## L12 Pd3Fe (space group Pm-3m), 7.5 GPa
MS-PBEl results
net magnetic moment: 1.11 μB/atom
lab value: Pd3Fe (Cu3Au type, Pm-3m) at ambient pressure: saturation moment per atom 1.09 μB (0 K, ordered state)

## Ni3Ba2S5 (space group Cmmm)
r2SCAN results
net magnetic moment: 0.31 μB/atom

## B2 CoTi (space group Pm-3m), +2% (110) biaxial strain
PBEsol results
net magnetic moment: 0.39 μB/atom

## V3Ba2O9 (space group P2_1), +1% equibiaxial strain in (001), other strain components zero
r2SCAN results
net magnetic moment: 0.07 μB/atom

## Cs2CoRhS4 (space group Imm2)
r2SCAN results
net magnetic moment: 0.25 μB/atom

## HfRh2Co (space group P4/mmm)
TASK results
net magnetic moment: 0.61 μB/atom

## Ga4Mn (space group Im-3m), 8 GPa
WC results
net magnetic moment: 0.00 μB/atom

## MnCa2TeO6 (space group Fm-3m)
HSE06 results
remark: not the ground state
net magnetic moment: 0.50 μB/atom

## Ru2FeLaSr2O9 (space group P-3m1)
r2SCAN+rVV10 results
net magnetic moment: 0.60 μB/atom

## TaVTiS6 (space group P3m1), lattice fixed to that of TiSnTaS6
BEEF-vdW results
remark: doubtful: it relaxed to a cell whose proportions differ from the given one's by over 8%
net magnetic moment: 0.12 μB/atom

## AgEuTeF (space group P4/nmm)
LDA (VWN) results
net magnetic moment: 1.75 μB/atom

## orthorhombic CuGeO3 (space group Pmma), -0.5% uniaxial strain along [010]
rVV10 results
remark: not the ground state
net magnetic moment: 0.20 μB/atom